[DFT-PBEsol] Fe2PdMn6 (C2/m, no. 12), constrained to the Fe2PdNi6 lattice (remark: doubtful): average nearest-neighbor distance = 2.400 angstrom, mean distance between the manganese site and the 12 closest atoms = 2.495 angstrom
[DFT (r2SCAN)] Ca2CoCuO4 (Cmmm, no. 65) (remark: doubtful): cell volume per atom = 11.9 Å^3/atom
[M06-SX] Se2Te (C2, no. 5) (remark: doubtful): harmonic mean of the directional hole effective masses = 0.326 m₀
[EAM (force field)] CoCu7 (P-6m2) (remark: without LO-TO splitting): highest phonon wavenumber at q = 0 (without LO–TO splitting) = 271 cm⁻¹
[PET-OMat-S (machine-learned potential)] La2PdPtGa2N2 (P21/m): enthalpy of formation = -1.00 eV atom⁻¹
[DFT-PBEsol] LiScNbCoCu2Al3 (Pm) (remark: without LO-TO splitting): highest phonon wavenumber at q = 0 (without LO–TO splitting) = 373 cm⁻¹
[r2SCAN0] BaSrAgBi (F-43m), +2% biaxial strain in the (111) plane: cell volume per atom = 35.8 Å^3/atom
[HSEsol] Ru2CoNi2Al3 (R3m, no. 160), uniaxial strain ∥ [1-100]: +2%: theoretical energy gap = 0.00 eV
[DFT (LDA)] KAl6 (Pm-3m, no. 221): cell volume per atom = 33.6 Å^3/atom
[M11] Cs2KRbMg2Cd2Sb4 (Fmm2), +2.4% uniaxial strain along [100], other dimensions held: theoretical energy gap = 4.74 eV
[DFT (LDA)] HfSi5N8 (I-4, no. 82): enthalpy of formation = -1.29 eV atom⁻¹
[hybrid DFT (HSE06)] Ge2SnSiO8 (Pmmm, no. 47), uniaxial strain ∥ [001]: +2%: theoretical direct band gap = 3.394 eV